AgMgZnGaS4 [I-4] was studied in SevenNet-0 (machine-learned potential), where its bulk modulus B$_{0}$ equals 59 GPa.
Within mBEEF, Pd$_{2}$PtSc [P4/mmm, tetragonal] is found to have a formation enthalpy of -1.0 eV/atom.
Within DFT-PBEsol, L10 FeNi [P4/mmm, tetragonal] ([001], [100] shear strain component = +2.4%) (remark: without LO-TO splitting) is found to have a top zone-centre optical mode of 301 cm^-1.
Within rev-vdW-DF2, Sr3AsSb [Pmmn] is found to have a formation enthalpy of -1.1 eV/atom.
Within HSE06+D3(BJ), O$_{8}$Se$_{3}$Te [Pm, monoclinic] (remark: doubtful) is found to have an electron band mass of 1.29 m_0.
Within DFT (LDA), AuCu$_{2}$In$_{2}$ [P3m1, trigonal] (using the Ni$_{2}$AuIn$_{2}$ cell parameters) is found to have an electronic DOS in a window of about ±0.2 eV centered on the Fermi energy of 0.246 states/eV per atom.
Nb$_{2}$W [I4/mmm, tetragonal] was studied in HSE12s, where its electronic DOS in a window of about ±0.2 eV centered on the Fermi energy equals 0.880 states/eV per atom and its mean Fermi velocity ⟨v$_{F}$⟩ equals 5.888 10⁵ m/s.
Within SevenNet-0 (machine-learned potential), MoNi$_{2}$TiZn$_{2}$ [P$\bar{3}$m1, trigonal] is found to have an average volume per atom of 13 Å³ per atom.
AgScSe$_{3}$Sr [Cmcm, orthorhombic] was studied in SevenNet-0 (machine-learned potential), where its modulus of rigidity (Hill average) equals 16.55 GPa, its modulus of elasticity (Hill average) equals 44.37 GPa, its ν$_{VRH}$ equals 0.340, its longitudinal sound speed in the polycrystalline material equals 3.544 km/s, its speed of sound (shear waves, polycrystal) equals 1.744 km/s and its Debye temperature (elastic) equals 201.4 K.
Within PET-OMAD-S (machine-learned potential), Mg$_{2}$Se$_{3}$Sn$_{2}$Te [Cm, monoclinic] is found to have an average volume per atom of 25 Å³ per atom.
O$_{2}$Po [Fm$\bar{3}$m, cubic] (+3% equibiaxial strain in (001), other strain components zero) was studied in DFT-PBEsol (remark: without LO-TO splitting), where its top zone-centre optical mode equals 435 cm^-1.
Within EAM (force field), Ti2PtAl3 [Cmmm] (remark: doubtful: it relaxed to a cell whose proportions differ from the given one's by over 8%) is found to have a bulk modulus B$_{0}$ of 108 GPa.
Within DFT (r2SCAN), Ag$_{3}$CuNi [Cm, monoclinic] (4 GPa) is found to have an average volume per atom of 14 Å³ per atom.
Br$_{3}$CsF$_{6}$Rb$_{2}$ [C2/m, monoclinic] was studied in DFT (r2SCAN), where its electron band mass equals 1.17 m_0.
Within DFT (r2SCAN), HfPdNi2Ge2 [P4mm] (+2% biaxial strain in the (001) plane) is found to have a calculated energy band gap of 0.0 eV.
RbCsAu4P2 [I-4m2] was studied in DFT-PBEsol, where its formation enthalpy equals -0.4 eV/atom.
Within DFT (r2SCAN), Ca$_{3}$NaZn$_{2}$ [P4mm, tetragonal] is found to have an average volume per atom of 30 Å³ per atom.
InSbSn [P3m1, trigonal] was studied in DFT (LDA), where its electronic DOS in a window of about ±0.4 eV centered on the Fermi energy equals 0.388 states/eV per atom.
Within r²SCAN+D3(BJ), BrHISc [R3m, rhombohedral] is found to have a directionally averaged hole effective mass (harmonic mean) of 0.855 m_0.
Ga2Se2S3 [C2/m] was studied in HSE06+D3(BJ) (remark: doubtful: the cell and its end members may not have kept one structure), where its mixing enthalpy with respect to C2/m Ga$_{2}$Se$_{5}$ and C2/m Ga$_{2}$S$_{5}$ equals -0.246 meV atom⁻¹.
Within revTPSS, SrMgAsH [P3m1] is found to have a directionally averaged hole effective mass (harmonic mean) of 0.439 m_0.
Within DFT (LDA), ZrTiPbO2 [Cmcm] (remark: doubtful) is found to have an average volume per atom of 15 Å³ per atom.
Within DFT-PBEsol, Ru2ZrN [Cmmm] (remark: doubtful) is found to have a mean Fermi velocity ⟨v$_{F}$⟩ of 3.680 10⁵ m/s.
AuMoTa [Cmmm, orthorhombic] was studied in DFT-PBEsol, where its average volume per atom equals 16 Å³ per atom.
N$_{3}$WY [R3c, rhombohedral] (10 GPa) was studied in TM, where its calculated energy band gap equals 1.7 eV.
Ge$_{2}$W [I4/mmm, tetragonal] (under uniaxial strain of -0.5% in the [110] direction) was studied in DFT (r2SCAN), where its mean ε$_{trans}$ equals 0.073 %.
Al$_{3}$InN$_{6}$Sc$_{2}$ [P$\bar{3}$m1, trigonal] (ε$_{biax}$ = +1.6% in the (0001) plane) was studied in hybrid DFT (HSE06), where its calculated E$_{g}$ (direct) equals 3.355 eV, its elastic strain energy equals 8.707 meV atom⁻¹ and its mean in-plane normal stress in the tension-positive convention equals 8.755 GPa.
HfNiP [P63/mmc] was studied in LDA (VWN), where its electronic DOS in a window of about ±0.2 eV centered on the Fermi energy equals 0.533 states/eV per atom.
Within hybrid DFT (HSE06), Pb2ScNbO6 [P4/mmm] is found to have a formation enthalpy of -2.3 eV/atom.
Within DFT (r2SCAN), Cu$_{5}$Ni [P2/m, monoclinic] (remark: without LO-TO splitting) is found to have a top zone-centre optical mode of 269 cm^-1.
Nb3In [Pm-3n] (at 3 GPa) was studied in MS0, where its electronic DOS in a window of about ±0.2 eV centered on the Fermi energy equals 1.408 states/eV per atom.
Within DFT-PBEsol, CdHg$_{2}$Mg$_{3}$S$_{6}$ [C2/m, monoclinic] is found to have an average volume per atom of 24 Å³ per atom.